Simulation summary

Q: What does DFT-r2SCAN give for VTi₃Si₂Ge₂ in Pm (lattice parameters set to ZrTi₃Si₂Ge₂ values)?
A: The mean distance to the nearest neighbour is 2.557 Å and the mean distance from the V site to its 7 nearest neighbours is 2.660 Å.

Task: estimate the DFT-r2SCAN result for weberite Sr₂Sb₂O₇ (biaxially strained by -2.4% in the (001) plane, cell otherwise fixed).
Answer: mean distance to the nearest neighbour 2.031 Å, shortest distance from O to its first shell of neighbours 1.924 Å and longest distance from O to its first shell of neighbours 1.992 Å

Q: What does DFT-PBEsol give for Gd₂O₂S in P3̄m1 (lattice parameters set to Er₂O₂S values)?
A: The mean distance to the nearest neighbour is 2.351 Å and the mean distance from the Gd site to its 4 nearest neighbours is 2.248 Å.

Q: What does DFT-r2SCAN give for α-WO₃ in P4/ncc (biaxially strained by +2% in the (001) plane, cell otherwise fixed)?
A: The mean distance to the nearest neighbour is 1.821 Å and the longest distance from O to its first shell of neighbours is 1.902 Å.

Q: What does DFT-r2SCAN give for YTi₂Al₆ in P6/mmm (lattice parameters set to YSc₂Al₆ values)?
A: The mean distance to the nearest neighbour is 2.693 Å and the mean distance from the Ti site to its 14 nearest neighbours is 3.094 Å.

Task: estimate the r2SCAN+D3(BJ) result for skippenite (Bi₂Se₂Te) in R3̄m ([11̄00]–[112̄0] shear strain: +1.2%).
Answer: mean distance to the nearest neighbour 2.935 Å, shortest distance from Bi to its first shell of neighbours 2.862 Å and longest distance from Bi to its first shell of neighbours 3.235 Å

Task: estimate the DFT-r2SCAN result for Al₂NP in P3m1 (biaxially strained by +1.6% in the (112̄0) plane, cell otherwise fixed).
Answer: mean distance to the nearest neighbour 2.039 Å, shortest distance from P to its first shell of neighbours 2.262 Å and longest distance from P to its first shell of neighbours 2.390 Å

Q: What does DFT-r2SCAN give for LaLiBi₂ in P4/nmm (lattice parameters set to LaPdBi₂ values)?
A: The mean distance to the nearest neighbour is 3.087 Å and the mean distance from the Li site to its 4 nearest neighbours is 2.806 Å.

Q: What does DFT-r2SCAN give for VIr₂Rh in P4/mmm (biaxially strained by +2% in the (110) plane, cell otherwise fixed)?
A: The mean distance to the nearest neighbour is 2.693 Å, the shortest distance from V to its first shell of neighbours is 2.693 Å and the longest distance from V to its first shell of neighbours is 2.747 Å.

Q: What does DFT-r2SCAN give for ordered CuIn₀.₅Ga₀.₅Se₂ in I4̄2m (lattice parameters set to Cu₂InGaS₄ values)?
A: The mean distance to the nearest neighbour is 2.315 Å and the mean distance from the Se site to its 4 nearest neighbours is 2.348 Å.

Q: What does DFT-HSE06 give for rock salt InN in Fm3̄m (biaxially strained by -2.4% in the (110) plane, cell otherwise fixed)?
A: The mean distance to the nearest neighbour is 2.264 Å, the shortest distance from In to its first shell of neighbours is 2.264 Å and the longest distance from In to its first shell of neighbours is 2.292 Å.

Q: What does DFT-r2SCAN give for w-AlN (biaxially strained by -3.6% in the (101̄0) plane, cell otherwise fixed)?
A: The mean distance to the nearest neighbour is 1.841 Å, the shortest distance from N to its first shell of neighbours is 1.841 Å and the longest distance from N to its first shell of neighbours is 1.852 Å.

Task: estimate the DFT-r2SCAN result for BaCaSr4In2O2 in I4/mmm (+1.12% shear strain between [001] and [100]).
Answer: mean distance to the nearest neighbour 2.782 Å, shortest distance from Sr to its first shell of neighbours 2.585 Å and longest distance from Sr to its first shell of neighbours 2.589 Å

Task: estimate the r2SCAN+rVV10 result for BN in Fmm2 (+3% shear strain between [100] and [010]).
Answer: mean distance to the nearest neighbour 1.443 Å, shortest distance from N to its first shell of neighbours 1.443 Å and longest distance from N to its first shell of neighbours 1.444 Å

Task: estimate the DFT-r2SCAN result for R-Nb2O5 in C2/m (+2% uniaxial strain along [010], other dimensions held).
Answer: mean distance to the nearest neighbour 1.865 Å, shortest distance from Nb to its first shell of neighbours 1.775 Å and longest distance from Nb to its first shell of neighbours 2.206 Å

Q: What does DFT-r2SCAN give for Sn5S2Se3 in R-3m (on the lattice of Pb5S2Se3)?
A: The mean distance to the nearest neighbour is 3.040 Å and the mean distance from the Sn site to its 6 nearest neighbours is 3.048 Å.

Q: What does DFT-r2SCAN give for CaAuB in P-6m2 (on the lattice of CaIrB)?
A: The mean distance to the nearest neighbour is 2.400 Å and the mean distance from the Au site to its 3 nearest neighbours is 2.066 Å.

Task: estimate the DFT-r2SCAN result for L12 HfPt₃ (biaxially strained by -2.25% in the (001) plane, cell otherwise fixed).
Answer: mean distance to the nearest neighbour 2.770 Å, shortest distance from Hf to its first shell of neighbours 2.770 Å and longest distance from Hf to its first shell of neighbours 2.802 Å

Task: estimate the r2SCAN+rVV10 result for GeSe in R3̄m ([11̄00]–[112̄0] shear strain: +3.6%).
Answer: mean distance to the nearest neighbour 2.521 Å, shortest distance from Se to its first shell of neighbours 2.521 Å and longest distance from Se to its first shell of neighbours 2.578 Å

Q: What does DFT-HSE06 give for InAl5AsSb5 in P3m1 (+3% biaxial strain in the (11-20) plane, other dimensions held)?
A: The mean distance to the nearest neighbour is 2.675 Å, the shortest distance from As to its first shell of neighbours is 2.512 Å and the longest distance from As to its first shell of neighbours is 2.729 Å.

Q: What does DFT-r2SCAN give for VSb₂ in I4/mcm (lattice parameters set to FeSb₂ values)?
A: The mean distance to the nearest neighbour is 2.845 Å and the mean distance from the V site to its 10 nearest neighbours is 2.856 Å.

Q: What does DFT-r2SCAN give for BaPt₂Ni in R3̄m (lattice parameters set to BaIr₂Ni values)?
A: The mean distance to the nearest neighbour is 2.686 Å and the mean distance from the Pt site to its 6 nearest neighbours is 2.559 Å.

Task: estimate the DFT-r2SCAN result for MgBe2Zn2Se5 in R3m (on the lattice of MgBe2Zn2S5).
Answer: mean distance to the nearest neighbour 2.231 Å and mean distance from the Se site to its first shell of neighbours 2.261 Å

Q: What does DFT-r2SCAN give for MoN in R3m (lattice parameters set to TiN values)?
A: The mean distance to the nearest neighbour is 2.114 Å and the mean distance from the Mo site to its 6 nearest neighbours is 2.127 Å.